Within r2SCAN meta-GGA, skutterudite nickel triphosphide is found to have an interband ε2 at 3 eV of 20 and an interband ε2 at 5 eV of 12.
Ca2Ir2InAl3 (Cm) was studied in r2SCAN meta-GGA, where its interband ε2 at 3 eV equals 9.7 and its interband ε2 at 5 eV equals 5.3.
Sr2Pd4Ga3 (Cmce) was studied in r2SCAN meta-GGA, where its interband ε2 at 3 eV equals 9.5 and its interband ε2 at 5 eV equals 5.5.
Within r2SCAN meta-GGA, Y2Au2Zn3 (C2/m) is found to have an interband ε2 at 3 eV of 7.6 and an interband ε2 at 5 eV of 6.6.
TaNb3Ga2B2 (P3m1) was studied in r2SCAN meta-GGA, where its interband ε2 at 3 eV equals 17 and its interband ε2 at 5 eV equals 10.
Within r2SCAN meta-GGA, La2PdCu (P2_1/m) is found to have an interband ε2 at 0.5 eV of 57, an interband ε2 at 0.75 eV of 41, an interband ε2 at 1 eV of 31, an interband ε2 at 1.25 eV of 26, an interband ε2 at 1.5 eV of 18 and an interband ε2 at 2 eV of 12.
Sc2PtCu2 (Immm) was studied in r2SCAN meta-GGA, where its interband ε2 at 3 eV equals 13 and its interband ε2 at 5 eV equals 7.8.
Zr6PtSb2 (P-62m) was studied in r2SCAN meta-GGA, where its interband ε2 at 3 eV equals 13 and its interband ε2 at 5 eV equals 9.9.
CaPd6Sn (P-6m2) was studied in r2SCAN meta-GGA, where its interband ε2 at 3 eV equals 8.7 and its interband ε2 at 5 eV equals 5.9.
Within r2SCAN meta-GGA, Na2Pd3In (R-3m) is found to have an interband ε2 at 0.5 eV of 22, an interband ε2 at 0.75 eV of 21, an interband ε2 at 1 eV of 20, an interband ε2 at 1.25 eV of 26, an interband ε2 at 1.5 eV of 23 and an interband ε2 at 2 eV of 14.
Within r2SCAN meta-GGA, CuAu4Zn4 (I4/mmm) is found to have an interband ε2 at 3 eV of 8.3 and an interband ε2 at 5 eV of 4.6.
BaZnGa3 (I4mm) was studied in r2SCAN meta-GGA, where its interband ε2 at 0.5 eV equals 53, its interband ε2 at 0.75 eV equals 24, its interband ε2 at 1 eV equals 19, its interband ε2 at 1.25 eV equals 16, its interband ε2 at 1.5 eV equals 17 and its interband ε2 at 2 eV equals 20.
Sr2BiSe4 (Pbam) was studied in r2SCAN+rVV10, where its interband ε2 at 3 eV equals 5.2 and its interband ε2 at 5 eV equals 6.4.
Within r2SCAN meta-GGA, CaRhGa5 (P4/mmm) is found to have an interband ε2 at 3 eV of 13 and an interband ε2 at 5 eV of 6.3.
Within r2SCAN meta-GGA, Mg2Rh5ZnSi2 (P4/mbm) is found to have an interband ε2 at 0.5 eV of 79, an interband ε2 at 0.75 eV of 48, an interband ε2 at 1 eV of 32, an interband ε2 at 1.25 eV of 23, an interband ε2 at 1.5 eV of 19 and an interband ε2 at 2 eV of 17.
Within r2SCAN meta-GGA, Sc2RuAu (Fm-3m) is found to have an interband ε2 at 0.5 eV of 57, an interband ε2 at 0.75 eV of 54, an interband ε2 at 1 eV of 30, an interband ε2 at 1.25 eV of 15, an interband ε2 at 1.5 eV of 10 and an interband ε2 at 2 eV of 9.4.